Relaxed structures from a DFT study of Be on Ga's site at the threading edge (a-type) dislocation in GaN (P63mc)

They can include metastable forms and reference structures, such as a clean host or a free molecule. Learned potentials proposed many of the starting structures, and made any amorphous part.

The defect in the dipole's cell (BeGa339N340, net moment 1 μB), relaxed in r2SCAN:
680
Lattice="27.1054 0 -0.0001 1.511 27.6512 -0.0001 0 0 10.3674" pbc="T T T"
Ga 16.19 1.612 -0.001
Ga 19.521 1.552 0
Ga 22.857 1.599 0.001
Ga 26.242 1.747 0.002
Ga 12.821 1.768 -0.001
Ga 2.551 1.93 0.001
Ga 9.426 1.945 -0.001
Ga 21.162 4.28 -0.001
Ga 4.118 4.732 0.002
Ga 7.866 4.752 0.001
Ga 17.976 9.812 0
Ga 21.075 9.776 0.001
Ga 14.913 9.948 -0.001
Ga 24.166 9.853 0.003
Ga 27.193 10.048 0.003
Ga 11.897 10.134 0
Ga 19.523 12.55 0.001
Ga 22.581 12.57 0.003
Ga 25.586 12.772 0.003
Ga 1.443 13.059 0.001
Ga 10.529 13.127 -0.001
Ga 4.452 13.267 0.001
Ga 7.515 13.288 0
Ga 24.014 15.48 0.001
Ga 26.978 15.771 0.005
Ga 12.085 15.867 0
Ga 2.893 15.975 0.005
Ga 9.049 16.017 0.002
Ga 5.969 16.057 0.003
Ga 22.409 18.149 0.048
Ga 25.32 18.482 0.01
Ga 13.709 18.609 -0.001
Ga 1.263 18.684 0.009
Ga 10.629 18.749 0.002
Ga 4.374 18.796 0.005
Ga 7.507 18.816 0.003
Ga 26.477 21.329 0.006
Ga 2.643 21.485 0.004
Ga 9.119 21.541 0
Ga 5.888 21.556 0.002
Ga 21.033 23.694 0.007
Ga 17.531 23.895 0
Ga 24.527 23.893 0.014
Ga 27.937 24.093 0.006
Ga 4.191 24.238 0.002
Ga 7.504 24.282 0
Ga 19.347 26.491 0.001
Ga 22.716 26.489 0.003
Ga 15.943 26.66 0.001
Ga 26.13 26.653 0.007
Ga 2.435 26.835 0.003
Ga 12.555 26.837 0
Ga 5.831 26.989 0
Ga 9.175 26.989 -0.001
Ga 23.152 21.099 0.082
N 17.98 9.822 1.946
N 21.079 9.783 1.946
N 24.17 9.862 1.946
N 14.909 9.961 1.947
N 11.879 10.149 1.945
N 27.209 10.059 1.945
N 3.035 10.376 1.926
N 8.943 10.421 1.925
N 5.988 10.651 1.902
N 19.531 12.571 1.936
N 22.574 12.588 1.938
N 16.509 12.715 1.94
N 25.577 12.788 1.943
N 13.513 12.922 1.943
N 1.435 13.069 1.94
N 10.535 13.14 1.938
N 4.438 13.295 1.932
N 7.527 13.316 1.931
N 21.048 15.311 1.918
N 18.06 15.444 1.927
N 24.009 15.499 1.934
N 15.092 15.692 1.94
N 26.971 15.786 1.945
N 12.093 15.885 1.942
N 2.884 15.992 1.943
N 9.061 16.034 1.941
N 5.97 16.071 1.942
N 19.608 18.121 1.892
N 16.715 18.446 1.932
N 25.357 18.496 1.943
N 13.699 18.624 1.942
N 1.276 18.695 1.949
N 4.379 18.801 1.949
N 7.512 18.821 1.948
N 10.63 18.759 1.946
N 18.688 21.134 1.932
N 15.53 21.295 1.946
N 19.521 1.529 1.965
N 16.193 1.587 1.965
N 22.854 1.57 1.967
N 12.819 1.745 1.965
N 26.243 1.717 1.967
N 2.555 1.904 1.969
N 9.422 1.923 1.968
N 5.993 2.084 1.975
N 17.882 4.279 1.96
N 21.164 4.264 1.961
N 24.471 4.333 1.962
N 14.587 4.373 1.961
N 0.726 4.49 1.965
N 11.243 4.535 1.964
N 4.165 4.704 1.973
N 7.817 4.725 1.973
N 19.525 7.012 1.954
N 22.734 7.032 1.955
N 16.324 7.078 1.954
N 25.954 7.145 1.956
N 13.122 7.216 1.956
N 2.09 7.36 1.954
N 9.893 7.414 1.954
N 5.211 7.795 1.952
N 6.78 7.807 1.953
N 22.46 18.256 1.968
N 23.276 21.038 2.017
N 26.532 21.328 1.957
N 12.331 21.445 1.951
N 2.659 21.477 1.957
N 5.893 21.548 1.956
N 9.118 21.535 1.954
N 21.021 23.63 1.984
N 17.523 23.875 1.966
N 24.524 23.851 1.979
N 14.144 24.058 1.959
N 27.941 24.068 1.967
N 4.191 24.217 1.963
N 10.811 24.208 1.96
N 7.506 24.265 1.962
N 19.352 26.458 1.972
N 22.71 26.453 1.974
N 15.944 26.633 1.965
N 26.125 26.616 1.971
N 2.434 26.805 1.967
N 12.556 26.812 1.964
N 5.827 26.962 1.968
N 9.179 26.964 1.967
Ga 20.023 19.898 2.49
Ga 17.851 0.671 2.592
Ga 21.192 0.665 2.593
Ga 14.474 0.825 2.592
Ga 24.577 0.808 2.595
Ga 0.882 0.992 2.596
Ga 11.086 1.002 2.593
Ga 4.304 1.166 2.592
Ga 7.679 1.17 2.591
Ga 16.218 3.438 2.592
Ga 19.521 3.379 2.592
Ga 22.829 3.418 2.593
Ga 12.882 3.588 2.592
Ga 26.181 3.558 2.594
Ga 2.479 3.746 2.598
Ga 9.499 3.768 2.596
Ga 5.993 3.964 2.598
Ga 17.909 6.124 2.592
Ga 21.135 6.107 2.593
Ga 14.687 6.219 2.591
Ga 24.373 6.175 2.593
Ga 0.527 6.329 2.592
Ga 11.45 6.378 2.591
Ga 3.817 6.53 2.593
Ga 8.175 6.553 2.594
Ga 16.404 8.921 2.594
Ga 19.521 8.851 2.594
Ga 22.651 8.87 2.595
Ga 25.757 8.982 2.597
Ga 13.326 9.061 2.595
Ga 1.698 9.188 2.598
Ga 10.293 9.248 2.596
Ga 4.611 9.553 2.591
Ga 7.379 9.571 2.59
Ga 21.06 11.612 2.594
Ga 17.984 11.656 2.593
Ga 24.132 11.694 2.596
Ga 14.95 11.805 2.592
Ga 27.148 11.903 2.594
Ga 11.95 12.002 2.591
Ga 3.006 12.198 2.594
Ga 8.975 12.243 2.592
Ga 5.989 12.408 2.592
Ga 19.523 14.389 2.588
Ga 22.577 14.404 2.593
Ga 16.51 14.549 2.587
Ga 25.572 14.623 2.593
Ga 13.532 14.771 2.589
Ga 1.435 14.9 2.595
Ga 10.534 14.972 2.591
Ga 4.446 15.1 2.596
Ga 7.509 15.122 2.594
Ga 21.067 17.106 2.579
Ga 18.082 17.262 2.578
Ga 23.986 17.32 2.587
Ga 15.147 17.538 2.586
Ga 26.926 17.621 2.599
Ga 12.125 17.722 2.59
Ga 2.855 17.815 2.597
Ga 5.951 17.892 2.594
Ga 9.056 17.858 2.592
Be 22.343 19.799 2.643
Ga 17.035 20.264 2.575
Ga 25.013 20.305 2.586
Ga 13.882 20.455 2.582
Ga 28.193 20.515 2.591
Ga 4.296 20.628 2.592
Ga 10.701 20.589 2.588
Ga 7.504 20.65 2.591
Ga 19.177 22.919 2.59
Ga 22.865 22.852 2.61
Ga 15.772 23.119 2.583
Ga 26.298 23.143 2.595
Ga 2.552 23.306 2.592
Ga 12.439 23.278 2.586
Ga 5.86 23.381 2.591
Ga 9.145 23.37 2.589
Ga 21.033 25.536 2.592
Ga 17.603 25.714 2.59
Ga 24.454 25.696 2.595
Ga 14.209 25.894 2.59
Ga 27.875 25.9 2.595
Ga 10.838 26.05 2.59
Ga 4.162 26.057 2.593
Ga 7.504 26.108 2.591
N 21.877 19.856 4.389
N 17.913 6.128 4.546
N 21.128 6.113 4.546
N 14.711 6.218 4.544
N 24.348 6.18 4.546
N 0.446 6.321 4.542
N 11.535 6.365 4.542
N 3.561 6.488 4.523
N 8.438 6.51 4.522
N 19.518 8.845 4.539
N 16.405 8.909 4.538
N 22.644 8.863 4.539
N 13.344 9.045 4.537
N 25.742 8.969 4.537
N 1.661 9.166 4.533
N 10.335 9.225 4.533
N 4.539 9.538 4.503
N 7.454 9.556 4.503
N 17.972 11.636 4.531
N 21.059 11.597 4.533
N 24.141 11.675 4.534
N 14.943 11.787 4.534
N 27.157 11.882 4.535
N 11.946 11.981 4.535
N 3.004 12.192 4.525
N 8.981 12.236 4.525
N 5.99 12.372 4.513
N 19.508 14.355 4.519
N 22.592 14.373 4.524
N 16.502 14.534 4.526
N 25.59 14.599 4.532
N 13.524 14.751 4.534
N 1.445 14.889 4.534
N 10.527 14.961 4.533
N 4.454 15.083 4.53
N 7.502 15.105 4.53
N 21.05 17.016 4.492
N 18.1 17.254 4.506
N 24 17.286 4.516
N 15.161 17.523 4.532
N 26.922 17.61 4.542
N 12.128 17.711 4.537
N 2.855 17.806 4.54
N 9.053 17.85 4.538
N 5.95 17.886 4.539
N 20.288 19.863 4.462
N 17.156 20.254 4.533
N 24.938 20.299 4.548
N 13.919 20.453 4.543
N 4.29 20.634 4.548
N 10.71 20.591 4.545
N 7.503 20.655 4.546
N 17.846 0.696 4.559
N 21.194 0.694 4.561
N 14.472 0.85 4.556
N 24.58 0.844 4.558
N 0.882 1.024 4.56
N 11.086 1.027 4.557
N 4.31 1.201 4.563
N 7.675 1.202 4.562
N 19.519 3.395 4.554
N 22.828 3.439 4.554
N 16.218 3.454 4.553
N 12.89 3.603 4.553
N 26.174 3.579 4.555
N 2.467 3.762 4.562
N 9.513 3.779 4.561
N 5.994 4.024 4.574
N 28.171 20.52 4.551
N 19.214 22.942 4.562
N 22.849 22.95 4.577
N 15.789 23.13 4.553
N 26.288 23.166 4.564
N 2.549 23.327 4.556
N 12.443 23.292 4.551
N 5.86 23.399 4.553
N 9.146 23.385 4.551
N 21.031 25.575 4.569
N 17.606 25.738 4.558
N 24.46 25.743 4.563
N 14.21 25.917 4.555
N 27.876 25.933 4.56
N 4.166 26.087 4.559
N 7.504 26.131 4.556
N 10.834 26.075 4.556
Ga 4.884 7.713 5.087
Ga 7.111 7.73 5.087
Ga 16.19 1.613 5.183
Ga 19.521 1.552 5.183
Ga 22.858 1.599 5.185
Ga 26.242 1.747 5.185
Ga 12.821 1.768 5.183
Ga 2.551 1.93 5.184
Ga 9.427 1.944 5.183
Ga 5.993 2.118 5.181
Ga 17.882 4.293 5.182
Ga 21.162 4.28 5.182
Ga 14.593 4.386 5.179
Ga 24.464 4.351 5.181
Ga 0.707 4.505 5.179
Ga 11.263 4.545 5.177
Ga 4.119 4.732 5.185
Ga 7.866 4.752 5.185
Ga 19.523 7.015 5.182
Ga 22.72 7.036 5.182
Ga 16.335 7.078 5.181
Ga 25.91 7.145 5.181
Ga 13.168 7.213 5.178
Ga 1.944 7.351 5.181
Ga 10.043 7.402 5.179
Ga 17.976 9.812 5.184
Ga 21.075 9.775 5.185
Ga 14.913 9.949 5.183
Ga 24.166 9.852 5.187
Ga 27.194 10.046 5.186
Ga 11.897 10.134 5.183
Ga 3.012 10.375 5.181
Ga 8.97 10.417 5.179
Ga 5.99 10.575 5.168
Ga 19.523 12.549 5.184
Ga 22.582 12.569 5.187
Ga 16.501 12.7 5.181
Ga 25.589 12.769 5.186
Ga 13.505 12.902 5.182
Ga 1.444 13.059 5.185
Ga 10.53 13.127 5.183
Ga 4.452 13.267 5.184
Ga 7.516 13.288 5.183
Ga 21.045 15.263 5.187
Ga 18.062 15.43 5.177
Ga 24.021 15.472 5.189
Ga 15.087 15.67 5.18
Ga 26.98 15.769 5.188
Ga 12.086 15.867 5.184
Ga 2.895 15.975 5.188
Ga 9.05 16.017 5.186
Ga 5.97 16.057 5.186
Ga 19.666 18.104 5.165
Ga 22.43 18.126 5.16
Ga 16.747 18.422 5.18
Ga 25.329 18.479 5.197
Ga 13.712 18.609 5.183
Ga 1.268 18.685 5.192
Ga 10.63 18.749 5.185
Ga 4.376 18.796 5.189
Ga 7.509 18.816 5.186
Ga 18.872 21.114 5.161
Ga 23.205 21.115 5.16
Ga 15.591 21.288 5.175
Ga 26.49 21.327 5.189
Ga 12.348 21.447 5.18
Ga 2.647 21.486 5.186
Ga 9.121 21.541 5.183
Ga 5.89 21.556 5.185
Ga 21.038 23.697 5.197
Ga 17.532 23.896 5.187
Ga 24.531 23.903 5.198
Ga 14.148 24.076 5.182
Ga 27.939 24.095 5.189
Ga 4.192 24.239 5.186
Ga 10.81 24.225 5.182
Ga 7.505 24.282 5.184
Ga 19.347 26.491 5.184
Ga 22.717 26.49 5.186
Ga 15.943 26.66 5.184
Ga 26.131 26.656 5.188
Ga 2.436 26.836 5.187
Ga 12.555 26.837 5.183
Ga 5.831 26.989 5.184
Ga 9.175 26.989 5.183
N 19.521 1.531 7.149
N 16.193 1.589 7.149
N 12.818 1.746 7.148
N 17.882 4.28 7.144
N 21.164 4.265 7.144
N 24.471 4.334 7.146
N 14.587 4.373 7.145
N 0.728 4.492 7.149
N 11.242 4.536 7.148
N 19.525 7.011 7.138
N 22.734 7.032 7.139
N 16.324 7.077 7.138
N 25.954 7.144 7.14
N 13.121 7.215 7.139
N 2.091 7.36 7.138
N 9.893 7.414 7.137
N 5.211 7.795 7.136
N 6.78 7.807 7.137
N 17.979 9.82 7.129
N 21.079 9.782 7.129
N 24.171 9.861 7.13
N 14.908 9.959 7.13
N 11.879 10.149 7.129
N 27.21 10.056 7.129
N 3.035 10.376 7.11
N 8.943 10.42 7.109
N 5.988 10.651 7.085
N 19.529 12.566 7.12
N 22.574 12.586 7.122
N 16.506 12.711 7.123
N 25.581 12.781 7.126
N 13.512 12.921 7.127
N 1.436 13.069 7.124
N 10.535 13.139 7.122
N 4.438 13.295 7.115
N 7.527 13.316 7.115
N 21.04 15.302 7.107
N 18.052 15.435 7.109
N 24.021 15.482 7.122
N 15.088 15.69 7.124
N 26.973 15.785 7.128
N 12.091 15.884 7.126
N 2.886 15.991 7.127
N 9.06 16.034 7.125
N 5.971 16.07 7.126
N 19.58 18.118 7.078
N 22.488 18.14 7.074
N 16.7 18.446 7.117
N 25.361 18.501 7.135
N 13.691 18.625 7.125
N 1.282 18.696 7.132
N 4.382 18.802 7.132
N 7.511 18.822 7.131
N 10.627 18.759 7.129
N 18.596 21.157 7.09
N 23.458 21.17 7.098
N 15.5 21.301 7.127
N 26.569 21.338 7.142
N 12.321 21.447 7.134
N 2.672 21.48 7.14
N 5.896 21.549 7.139
N 9.116 21.536 7.137
N 14.14 24.062 7.143
N 27.949 24.076 7.15
N 4.194 24.219 7.147
N 10.81 24.209 7.144
N 7.506 24.266 7.145
N 15.942 26.637 7.149
N 12.555 26.813 7.147
N 22.855 1.572 7.151
N 26.246 1.721 7.15
N 2.556 1.906 7.152
N 9.422 1.924 7.151
N 5.993 2.084 7.158
N 4.165 4.705 7.157
N 7.817 4.725 7.157
N 21.029 23.637 7.173
N 17.516 23.886 7.151
N 24.547 23.891 7.163
N 19.351 26.461 7.155
N 22.712 26.458 7.158
N 26.133 26.629 7.153
N 2.437 26.808 7.151
N 5.828 26.964 7.152
N 9.179 26.965 7.15
Ga 19.918 19.941 7.664
Ga 22.145 19.953 7.683
Ga 17.851 0.673 7.776
Ga 21.191 0.669 7.777
Ga 14.472 0.827 7.776
Ga 24.581 0.817 7.779
Ga 0.884 0.995 7.779
Ga 11.085 1.003 7.777
Ga 4.305 1.167 7.776
Ga 7.679 1.17 7.775
Ga 16.217 3.439 7.775
Ga 19.52 3.38 7.776
Ga 22.829 3.42 7.777
Ga 12.882 3.588 7.775
Ga 26.183 3.56 7.778
Ga 2.48 3.747 7.781
Ga 9.498 3.768 7.78
Ga 5.993 3.964 7.781
Ga 17.909 6.124 7.776
Ga 21.135 6.107 7.777
Ga 14.686 6.218 7.775
Ga 24.373 6.175 7.777
Ga 0.527 6.33 7.776
Ga 11.45 6.378 7.774
Ga 3.817 6.53 7.777
Ga 8.175 6.553 7.777
Ga 16.403 8.92 7.778
Ga 19.521 8.851 7.778
Ga 22.651 8.87 7.779
Ga 25.757 8.981 7.781
Ga 13.325 9.06 7.778
Ga 1.699 9.187 7.782
Ga 10.293 9.248 7.78
Ga 4.611 9.553 7.774
Ga 7.379 9.571 7.773
Ga 21.059 11.611 7.777
Ga 17.982 11.653 7.776
Ga 24.132 11.693 7.78
Ga 14.948 11.803 7.776
Ga 27.151 11.899 7.778
Ga 11.949 12.001 7.775
Ga 3.007 12.198 7.777
Ga 8.975 12.242 7.776
Ga 5.989 12.407 7.776
Ga 19.516 14.383 7.773
Ga 22.577 14.402 7.777
Ga 16.504 14.544 7.771
Ga 25.581 14.612 7.779
Ga 13.529 14.769 7.773
Ga 1.437 14.9 7.779
Ga 10.532 14.972 7.775
Ga 4.447 15.099 7.779
Ga 7.508 15.121 7.778
Ga 21.047 17.102 7.757
Ga 18.065 17.253 7.757
Ga 24.004 17.301 7.781
Ga 15.137 17.536 7.77
Ga 26.934 17.62 7.781
Ga 12.12 17.721 7.773
Ga 2.859 17.814 7.781
Ga 5.952 17.892 7.778
Ga 9.055 17.858 7.776
Ga 16.993 20.268 7.762
Ga 25.066 20.316 7.787
Ga 13.866 20.456 7.766
Ga 28.213 20.518 7.778
Ga 4.303 20.628 7.776
Ga 10.696 20.589 7.771
Ga 7.504 20.651 7.774
Ga 19.164 22.915 7.769
Ga 22.902 22.911 7.791
Ga 15.766 23.121 7.765
Ga 26.31 23.152 7.777
Ga 2.556 23.308 7.776
Ga 12.436 23.279 7.77
Ga 5.862 23.382 7.775
Ga 9.145 23.371 7.773
Ga 21.031 25.542 7.776
Ga 17.601 25.719 7.774
Ga 24.466 25.722 7.783
Ga 14.207 25.896 7.774
Ga 27.879 25.906 7.779
Ga 4.163 26.058 7.777
Ga 7.504 26.109 7.775
Ga 10.837 26.051 7.774
N 17.846 0.696 9.743
N 21.194 0.693 9.745
N 14.472 0.85 9.74
N 24.579 0.842 9.743
N 0.882 1.024 9.744
N 11.086 1.027 9.741
N 4.31 1.201 9.747
N 7.675 1.202 9.746
N 19.519 3.395 9.738
N 22.827 3.439 9.738
N 16.218 3.454 9.737
N 12.889 3.603 9.737
N 26.174 3.579 9.739
N 2.467 3.762 9.746
N 9.513 3.779 9.745
N 17.913 6.128 9.73
N 21.128 6.113 9.73
N 14.711 6.218 9.728
N 24.348 6.18 9.729
N 0.446 6.321 9.726
N 11.535 6.365 9.725
N 3.561 6.489 9.707
N 8.438 6.51 9.706
N 19.518 8.845 9.722
N 16.405 8.909 9.722
N 22.644 8.864 9.723
N 13.343 9.044 9.721
N 25.741 8.969 9.721
N 1.661 9.167 9.717
N 10.335 9.224 9.717
N 4.539 9.538 9.687
N 7.454 9.556 9.687
N 17.972 11.636 9.716
N 21.058 11.597 9.717
N 24.141 11.676 9.718
N 14.942 11.786 9.718
N 27.155 11.884 9.72
N 11.945 11.981 9.719
N 3.003 12.193 9.709
N 8.981 12.236 9.708
N 5.99 12.372 9.697
N 19.506 14.356 9.704
N 22.59 14.374 9.707
N 16.499 14.531 9.71
N 25.585 14.604 9.718
N 13.522 14.751 9.718
N 1.442 14.89 9.718
N 10.526 14.96 9.717
N 4.452 15.083 9.714
N 7.502 15.105 9.713
N 21.057 17.028 9.68
N 18.089 17.247 9.688
N 23.97 17.305 9.715
N 15.156 17.522 9.716
N 26.914 17.611 9.723
N 12.126 17.711 9.721
N 2.852 17.807 9.724
N 9.052 17.85 9.722
N 5.948 17.886 9.723
N 20.239 19.858 9.71
N 21.8 19.871 9.707
N 17.145 20.257 9.723
N 24.904 20.308 9.75
N 13.914 20.454 9.728
N 28.164 20.52 9.738
N 4.287 20.634 9.733
N 10.708 20.591 9.729
N 7.502 20.655 9.73
N 19.208 22.938 9.741
N 15.786 23.13 9.735
N 26.287 23.166 9.745
N 2.548 23.327 9.74
N 12.442 23.293 9.735
N 5.859 23.398 9.737
N 9.145 23.385 9.735
N 17.605 25.739 9.743
N 14.209 25.918 9.739
N 27.876 25.932 9.744
N 4.165 26.086 9.743
N 7.504 26.131 9.74
N 10.834 26.075 9.74
N 5.994 4.024 9.758
N 22.847 22.929 9.77
N 21.03 25.574 9.753
N 24.458 25.74 9.751
Ga 4.884 7.713 10.271
Ga 7.111 7.73 10.271
Ga 19.652 18.096 10.344
Ga 5.993 2.118 10.365
Ga 17.882 4.293 10.365
Ga 14.593 4.386 10.363
Ga 24.464 4.351 10.365
Ga 0.707 4.505 10.363
Ga 11.263 4.545 10.361
Ga 19.523 7.015 10.366
Ga 22.72 7.036 10.366
Ga 16.335 7.078 10.364
Ga 25.91 7.146 10.365
Ga 13.168 7.212 10.362
Ga 1.944 7.351 10.364
Ga 10.043 7.402 10.363
Ga 3.012 10.375 10.364
Ga 8.969 10.417 10.363
Ga 5.99 10.575 10.352
Ga 16.5 12.699 10.366
Ga 13.505 12.901 10.366
Ga 21.044 15.269 10.364
Ga 18.058 15.428 10.361
Ga 15.085 15.67 10.364
Ga 16.743 18.422 10.362
Ga 18.865 21.114 10.36
Ga 15.586 21.289 10.36
Ga 12.346 21.448 10.365
Ga 14.148 24.076 10.365
Ga 10.81 24.225 10.366
